Relaxed structures from a DFT study of SrF2 (Fm-3m); fluorite-type structure, in tension along [100]

They can include metastable forms, forms that only their symmetry keeps from distorting, and reference structures, such as a clean host or a free molecule. Many lattices were held, and may come from another functional.

The crystal (SrF2), relaxed in r2SCAN with its tensile strain held at 1% and its other strains free:
{"group": "I4/mmm", "cell": {"a": 4.082, "c": 5.847}, "sites": [["F", "4d", 0, 0.5, 0.25], ["Sr", "2a", 0, 0, 0]]}

The crystal (SrF2), relaxed in r2SCAN with its tensile strain held at 2.5% and its other strains free:
{"group": "I4/mmm", "cell": {"a": 4.066, "c": 5.933}, "sites": [["F", "4d", 0, 0.5, 0.25], ["Sr", "2a", 0, 0, 0]]}

The crystal (SrF2), relaxed in r2SCAN with its tensile strain held at 5% and its other strains free:
{"group": "I4/mmm", "cell": {"a": 4.04, "c": 6.078}, "sites": [["F", "4d", 0, 0.5, 0.25], ["Sr", "2a", 0, 0, 0]]}

The crystal (SrF2), relaxed in r2SCAN with its tensile strain held at 7.5% and its other strains free:
{"group": "I4/mmm", "cell": {"a": 4.017, "c": 6.223}, "sites": [["F", "4d", 0, 0.5, 0.25], ["Sr", "2a", 0, 0, 0]]}

The crystal (SrF2), relaxed in r2SCAN with its tensile strain held at 10% and its other strains free:
{"group": "I4/mmm", "cell": {"a": 3.996, "c": 6.368}, "sites": [["F", "4d", 0, 0.5, 0.25], ["Sr", "2a", 0, 0, 0]]}

The crystal (SrF2), relaxed in r2SCAN with its tensile strain held at 12.5% and its other strains free:
{"group": "I4/mmm", "cell": {"a": 3.977, "c": 6.512}, "sites": [["F", "4d", 0, 0.5, 0.25], ["Sr", "2a", 0, 0, 0]]}

The crystal (SrF2), relaxed in r2SCAN with its tensile strain held at 15% and its other strains free:
{"group": "I4/mmm", "cell": {"a": 3.961, "c": 6.657}, "sites": [["F", "4d", 0, 0.5, 0.25], ["Sr", "2a", 0, 0, 0]]}

The crystal (SrF2), relaxed in r2SCAN with its tensile strain held at 17.5% and its other strains free:
{"group": "I4/mmm", "cell": {"a": 3.948, "c": 6.802}, "sites": [["F", "4d", 0, 0.5, 0.25], ["Sr", "2a", 0, 0, 0]]}

The crystal (SrF2), relaxed in r2SCAN with its tensile strain held at 20% and its other strains free:
{"group": "I4/mmm", "cell": {"a": 3.938, "c": 6.946}, "sites": [["F", "4d", 0, 0.5, 0.25], ["Sr", "2a", 0, 0, 0]]}

The crystal (SrF2), relaxed in r2SCAN with its tensile strain held at 22.5% and its other strains free:
{"group": "I4/mmm", "cell": {"a": 3.931, "c": 7.091}, "sites": [["F", "4d", 0, 0.5, 0.25], ["Sr", "2a", 0, 0, 0]]}

The crystal (SrF2), relaxed in r2SCAN with its tensile strain held at 25% and its other strains free:
{"group": "I4/mmm", "cell": {"a": 3.927, "c": 7.236}, "sites": [["F", "4d", 0, 0.5, 0.25], ["Sr", "2a", 0, 0, 0]]}

The crystal (SrF2), relaxed in r2SCAN with its tensile strain held at 27.5% and its other strains free:
{"group": "I4/mmm", "cell": {"a": 3.923, "c": 7.381}, "sites": [["F", "4d", 0, 0.5, 0.25], ["Sr", "2a", 0, 0, 0]]}

The crystal (SrF2), relaxed in r2SCAN with its tensile strain held at 30% and its other strains free:
{"group": "I4/mmm", "cell": {"a": 3.925, "c": 7.525}, "sites": [["F", "4d", 0, 0.5, 0.25], ["Sr", "2a", 0, 0, 0]]}

The crystal (SrF2), relaxed in r2SCAN with its tensile strain held at 32.5% and its other strains free:
{"group": "I4/mmm", "cell": {"a": 3.93, "c": 7.67}, "sites": [["F", "4d", 0, 0.5, 0.25], ["Sr", "2a", 0, 0, 0]]}

The crystal (SrF2), relaxed in r2SCAN with its tensile strain held at 35% and its other strains free:
{"group": "I4/mmm", "cell": {"a": 3.939, "c": 7.815}, "sites": [["F", "4d", 0, 0.5, 0.25], ["Sr", "2a", 0, 0, 0]]}

The crystal (SrF2), relaxed in r2SCAN with its tensile strain held at 37.5% and its other strains free:
{"group": "I4/mmm", "cell": {"a": 3.953, "c": 7.959}, "sites": [["F", "4d", 0, 0.5, 0.25], ["Sr", "2a", 0, 0, 0]]}

The crystal (SrF2), relaxed in r2SCAN with its tensile strain held at 40% and its other strains free:
{"group": "I4/mmm", "cell": {"a": 3.969, "c": 8.104}, "sites": [["F", "4d", 0, 0.5, 0.25], ["Sr", "2a", 0, 0, 0]]}

The crystal (SrF2), relaxed in r2SCAN with its tensile strain held at 42.5% and its other strains free:
{"group": "I4/mmm", "cell": {"a": 3.986, "c": 8.249}, "sites": [["F", "4d", 0, 0.5, 0.25], ["Sr", "2a", 0, 0, 0]]}

The crystal (SrF2), relaxed in r2SCAN with its tensile strain held at 45% and its other strains free:
{"group": "I4/mmm", "cell": {"a": 4.003, "c": 8.394}, "sites": [["F", "4d", 0, 0.5, 0.25], ["Sr", "2a", 0, 0, 0]]}

The crystal (SrF2), relaxed in r2SCAN with its tensile strain held at 47.5% and its other strains free:
{"group": "I4/mmm", "cell": {"a": 4.023, "c": 8.538}, "sites": [["F", "4d", 0, 0.5, 0.25], ["Sr", "2a", 0, 0, 0]]}

The crystal (SrF2), relaxed in r2SCAN with its tensile strain held at 52.5% and its other strains free:
{"group": "I4/mmm", "cell": {"a": 4.074, "c": 8.828}, "sites": [["F", "4d", 0, 0.5, 0.25], ["Sr", "2a", 0, 0, 0]]}

The crystal (SrF2), relaxed in r2SCAN with its tensile strain held at 55% and its other strains free:
{"group": "I4/mmm", "cell": {"a": 4.102, "c": 8.972}, "sites": [["F", "4d", 0, 0.5, 0.25], ["Sr", "2a", 0, 0, 0]]}

The crystal (SrF2), relaxed in r2SCAN with its tensile strain held at 57.5% and its other strains free:
{"group": "I4/mmm", "cell": {"a": 4.131, "c": 9.117}, "sites": [["F", "4d", 0, 0.5, 0.25], ["Sr", "2a", 0, 0, 0]]}

The crystal (SrF2), relaxed in r2SCAN with its tensile strain held at 60% and its other strains free:
{"group": "I4/mmm", "cell": {"a": 4.161, "c": 9.262}, "sites": [["F", "4d", 0, 0.5, 0.25], ["Sr", "2a", 0, 0, 0]]}

The crystal (SrF2), relaxed in r2SCAN with its tensile strain held at 50% and its other strains free:
{"group": "I4/mmm", "cell": {"a": 4.047, "c": 8.683}, "sites": [["F", "4d", 0, 0.5, 0.25], ["Sr", "2a", 0, 0, 0]]}

The crystal (SrF2), relaxed in PBEsol with its tensile strain held at 1% and its other strains free:
{"group": "I4/mmm", "cell": {"a": 4.062, "c": 5.818}, "sites": [["F", "4d", 0, 0.5, 0.25], ["Sr", "2a", 0, 0, 0]]}

The crystal (SrF2), relaxed in PBEsol with its tensile strain held at 2.5% and its other strains free:
{"group": "I4/mmm", "cell": {"a": 4.047, "c": 5.905}, "sites": [["F", "4d", 0, 0.5, 0.25], ["Sr", "2a", 0, 0, 0]]}

The crystal (SrF2), relaxed in PBEsol with its tensile strain held at 5% and its other strains free:
{"group": "I4/mmm", "cell": {"a": 4.022, "c": 6.049}, "sites": [["F", "4d", 0, 0.5, 0.25], ["Sr", "2a", 0, 0, 0]]}

The crystal (SrF2), relaxed in PBEsol with its tensile strain held at 7.5% and its other strains free:
{"group": "I4/mmm", "cell": {"a": 3.999, "c": 6.193}, "sites": [["F", "4d", 0, 0.5, 0.25], ["Sr", "2a", 0, 0, 0]]}

The crystal (SrF2), relaxed in PBEsol with its tensile strain held at 10% and its other strains free:
{"group": "I4/mmm", "cell": {"a": 3.977, "c": 6.337}, "sites": [["F", "4d", 0, 0.5, 0.25], ["Sr", "2a", 0, 0, 0]]}

The crystal (SrF2), relaxed in PBEsol with its tensile strain held at 12.5% and its other strains free:
{"group": "I4/mmm", "cell": {"a": 3.959, "c": 6.481}, "sites": [["F", "4d", 0, 0.5, 0.25], ["Sr", "2a", 0, 0, 0]]}

The crystal (SrF2), relaxed in PBEsol with its tensile strain held at 15% and its other strains free:
{"group": "I4/mmm", "cell": {"a": 3.944, "c": 6.625}, "sites": [["F", "4d", 0, 0.5, 0.25], ["Sr", "2a", 0, 0, 0]]}

The crystal (SrF2), relaxed in PBEsol with its tensile strain held at 17.5% and its other strains free:
{"group": "I4/mmm", "cell": {"a": 3.932, "c": 6.769}, "sites": [["F", "4d", 0, 0.5, 0.25], ["Sr", "2a", 0, 0, 0]]}

The crystal (SrF2), relaxed in PBEsol with its tensile strain held at 20% and its other strains free:
{"group": "I4/mmm", "cell": {"a": 3.922, "c": 6.913}, "sites": [["F", "4d", 0, 0.5, 0.25], ["Sr", "2a", 0, 0, 0]]}

The crystal (SrF2), relaxed in PBEsol with its tensile strain held at 22.5% and its other strains free:
{"group": "I4/mmm", "cell": {"a": 3.915, "c": 7.057}, "sites": [["F", "4d", 0, 0.5, 0.25], ["Sr", "2a", 0, 0, 0]]}

The crystal (SrF2), relaxed in PBEsol with its tensile strain held at 25% and its other strains free:
{"group": "I4/mmm", "cell": {"a": 3.912, "c": 7.201}, "sites": [["F", "4d", 0, 0.5, 0.25], ["Sr", "2a", 0, 0, 0]]}

The crystal (SrF2), relaxed in PBEsol with its tensile strain held at 27.5% and its other strains free:
{"group": "I4/mmm", "cell": {"a": 3.909, "c": 7.345}, "sites": [["F", "4d", 0, 0.5, 0.25], ["Sr", "2a", 0, 0, 0]]}

The crystal (SrF2), relaxed in PBEsol with its tensile strain held at 30% and its other strains free:
{"group": "I4/mmm", "cell": {"a": 3.909, "c": 7.489}, "sites": [["F", "4d", 0, 0.5, 0.25], ["Sr", "2a", 0, 0, 0]]}

The crystal (SrF2), relaxed in PBEsol with its tensile strain held at 32.5% and its other strains free:
{"group": "I4/mmm", "cell": {"a": 3.914, "c": 7.633}, "sites": [["F", "4d", 0, 0.5, 0.25], ["Sr", "2a", 0, 0, 0]]}

The crystal (SrF2), relaxed in PBEsol with its tensile strain held at 35% and its other strains free:
{"group": "I4/mmm", "cell": {"a": 3.923, "c": 7.777}, "sites": [["F", "4d", 0, 0.5, 0.25], ["Sr", "2a", 0, 0, 0]]}

The crystal (SrF2), relaxed in PBEsol with its tensile strain held at 37.5% and its other strains free:
{"group": "I4/mmm", "cell": {"a": 3.938, "c": 7.921}, "sites": [["F", "4d", 0, 0.5, 0.25], ["Sr", "2a", 0, 0, 0]]}

The crystal (SrF2), relaxed in PBEsol with its tensile strain held at 40% and its other strains free:
{"group": "I4/mmm", "cell": {"a": 3.957, "c": 8.065}, "sites": [["F", "4d", 0, 0.5, 0.25], ["Sr", "2a", 0, 0, 0]]}

The crystal (SrF2), relaxed in PBEsol with its tensile strain held at 42.5% and its other strains free:
{"group": "I4/mmm", "cell": {"a": 3.976, "c": 8.209}, "sites": [["F", "4d", 0, 0.5, 0.25], ["Sr", "2a", 0, 0, 0]]}

The crystal (SrF2), relaxed in PBEsol with its tensile strain held at 45% and its other strains free:
{"group": "I4/mmm", "cell": {"a": 3.993, "c": 8.353}, "sites": [["F", "4d", 0, 0.5, 0.25], ["Sr", "2a", 0, 0, 0]]}

The crystal (SrF2), relaxed in PBEsol with its tensile strain held at 47.5% and its other strains free:
{"group": "I4/mmm", "cell": {"a": 4.009, "c": 8.497}, "sites": [["F", "4d", 0, 0.5, 0.25], ["Sr", "2a", 0, 0, 0]]}

The crystal (SrF2), relaxed in PBEsol with its tensile strain held at 55% and its other strains free:
{"group": "I4/mmm", "cell": {"a": 4.088, "c": 8.929}, "sites": [["F", "4d", 0, 0.5, 0.25], ["Sr", "2a", 0, 0, 0]]}

The crystal (SrF2), relaxed in PBEsol with its tensile strain held at 57.5% and its other strains free:
{"group": "I4/mmm", "cell": {"a": 4.123, "c": 9.073}, "sites": [["F", "4d", 0, 0.5, 0.25], ["Sr", "2a", 0, 0, 0]]}

The crystal (SrF2), relaxed in PBEsol with its tensile strain held at 50% and its other strains free:
{"group": "I4/mmm", "cell": {"a": 4.034, "c": 8.641}, "sites": [["F", "4d", 0, 0.5, 0.25], ["Sr", "2a", 0, 0, 0]]}

The crystal (SrF2), relaxed in PBEsol with its tensile strain held at 52.5% and its other strains free:
{"group": "I4/mmm", "cell": {"a": 4.06, "c": 8.785}, "sites": [["F", "4d", 0, 0.5, 0.25], ["Sr", "2a", 0, 0, 0]]}

The crystal (SrF2), relaxed in RPBE with its tensile strain held at 1% and its other strains free:
{"group": "I4/mmm", "cell": {"a": 4.209, "c": 6.025}, "sites": [["F", "4d", 0, 0.5, 0.25], ["Sr", "2a", 0, 0, 0]]}

The crystal (SrF2), relaxed in RPBE with its tensile strain held at 2.5% and its other strains free:
{"group": "I4/mmm", "cell": {"a": 4.195, "c": 6.115}, "sites": [["F", "4d", 0, 0.5, 0.25], ["Sr", "2a", 0, 0, 0]]}

The crystal (SrF2), relaxed in RPBE with its tensile strain held at 5% and its other strains free:
{"group": "I4/mmm", "cell": {"a": 4.175, "c": 6.264}, "sites": [["F", "4d", 0, 0.5, 0.25], ["Sr", "2a", 0, 0, 0]]}

The crystal (SrF2), relaxed in RPBE with its tensile strain held at 7.5% and its other strains free:
{"group": "I4/mmm", "cell": {"a": 4.156, "c": 6.413}, "sites": [["F", "4d", 0, 0.5, 0.25], ["Sr", "2a", 0, 0, 0]]}

The crystal (SrF2), relaxed in RPBE with its tensile strain held at 10% and its other strains free:
{"group": "I4/mmm", "cell": {"a": 4.141, "c": 6.562}, "sites": [["F", "4d", 0, 0.5, 0.25], ["Sr", "2a", 0, 0, 0]]}

The crystal (SrF2), relaxed in RPBE with its tensile strain held at 12.5% and its other strains free:
{"group": "I4/mmm", "cell": {"a": 4.128, "c": 6.711}, "sites": [["F", "4d", 0, 0.5, 0.25], ["Sr", "2a", 0, 0, 0]]}

The crystal (SrF2), relaxed in RPBE with its tensile strain held at 15% and its other strains free:
{"group": "I4/mmm", "cell": {"a": 4.118, "c": 6.86}, "sites": [["F", "4d", 0, 0.5, 0.25], ["Sr", "2a", 0, 0, 0]]}

The crystal (SrF2), relaxed in RPBE with its tensile strain held at 17.5% and its other strains free:
{"group": "I4/mmm", "cell": {"a": 4.112, "c": 7.009}, "sites": [["F", "4d", 0, 0.5, 0.25], ["Sr", "2a", 0, 0, 0]]}

The crystal (SrF2), relaxed in RPBE with its tensile strain held at 20% and its other strains free:
{"group": "I4/mmm", "cell": {"a": 4.108, "c": 7.159}, "sites": [["F", "4d", 0, 0.5, 0.25], ["Sr", "2a", 0, 0, 0]]}

The crystal (SrF2), relaxed in RPBE with its tensile strain held at 22.5% and its other strains free:
{"group": "I4/mmm", "cell": {"a": 4.105, "c": 7.308}, "sites": [["F", "4d", 0, 0.5, 0.25], ["Sr", "2a", 0, 0, 0]]}

The crystal (SrF2), relaxed in RPBE with its tensile strain held at 25% and its other strains free:
{"group": "I4/mmm", "cell": {"a": 4.106, "c": 7.457}, "sites": [["F", "4d", 0, 0.5, 0.25], ["Sr", "2a", 0, 0, 0]]}

The crystal (SrF2), relaxed in RPBE with its tensile strain held at 27.5% and its other strains free:
{"group": "I4/mmm", "cell": {"a": 4.112, "c": 7.606}, "sites": [["F", "4d", 0, 0.5, 0.25], ["Sr", "2a", 0, 0, 0]]}

The crystal (SrF2), relaxed in RPBE with its tensile strain held at 30% and its other strains free:
{"group": "I4/mmm", "cell": {"a": 4.121, "c": 7.755}, "sites": [["F", "4d", 0, 0.5, 0.25], ["Sr", "2a", 0, 0, 0]]}

The crystal (SrF2), relaxed in RPBE with its tensile strain held at 32.5% and its other strains free:
{"group": "I4/mmm", "cell": {"a": 4.136, "c": 7.904}, "sites": [["F", "4d", 0, 0.5, 0.25], ["Sr", "2a", 0, 0, 0]]}

The crystal (SrF2), relaxed in RPBE with its tensile strain held at 35% and its other strains free:
{"group": "I4/mmm", "cell": {"a": 4.153, "c": 8.053}, "sites": [["F", "4d", 0, 0.5, 0.25], ["Sr", "2a", 0, 0, 0]]}

The crystal (SrF2), relaxed in RPBE with its tensile strain held at 37.5% and its other strains free:
{"group": "I4/mmm", "cell": {"a": 4.169, "c": 8.202}, "sites": [["F", "4d", 0, 0.5, 0.25], ["Sr", "2a", 0, 0, 0]]}

The crystal (SrF2), relaxed in RPBE with its tensile strain held at 40% and its other strains free:
{"group": "I4/mmm", "cell": {"a": 4.187, "c": 8.352}, "sites": [["F", "4d", 0, 0.5, 0.25], ["Sr", "2a", 0, 0, 0]]}

The crystal (SrF2), relaxed in RPBE with its tensile strain held at 42.5% and its other strains free:
{"group": "I4/mmm", "cell": {"a": 4.209, "c": 8.501}, "sites": [["F", "4d", 0, 0.5, 0.25], ["Sr", "2a", 0, 0, 0]]}

The crystal (SrF2), relaxed in RPBE with its tensile strain held at 45% and its other strains free:
{"group": "I4/mmm", "cell": {"a": 4.234, "c": 8.65}, "sites": [["F", "4d", 0, 0.5, 0.25], ["Sr", "2a", 0, 0, 0]]}

The crystal (SrF2), relaxed in RPBE with its tensile strain held at 50% and its other strains free:
{"group": "I4/mmm", "cell": {"a": 4.289, "c": 8.948}, "sites": [["F", "4d", 0, 0.5, 0.25], ["Sr", "2a", 0, 0, 0]]}

The crystal (SrF2), relaxed in RPBE with its tensile strain held at 52.5% and its other strains free:
{"group": "I4/mmm", "cell": {"a": 4.318, "c": 9.097}, "sites": [["F", "4d", 0, 0.5, 0.25], ["Sr", "2a", 0, 0, 0]]}

The crystal (SrF2), relaxed in RPBE with its tensile strain held at 55% and its other strains free:
{"group": "I4/mmm", "cell": {"a": 4.35, "c": 9.246}, "sites": [["F", "4d", 0, 0.5, 0.25], ["Sr", "2a", 0, 0, 0]]}

The crystal (SrF2), relaxed in RPBE with its tensile strain held at 57.5% and its other strains free:
{"group": "I4/mmm", "cell": {"a": 4.384, "c": 9.396}, "sites": [["F", "4d", 0, 0.5, 0.25], ["Sr", "2a", 0, 0, 0]]}

The crystal (SrF2), relaxed in RPBE with its tensile strain held at 47.5% and its other strains free:
{"group": "I4/mmm", "cell": {"a": 4.26, "c": 8.799}, "sites": [["F", "4d", 0, 0.5, 0.25], ["Sr", "2a", 0, 0, 0]]}
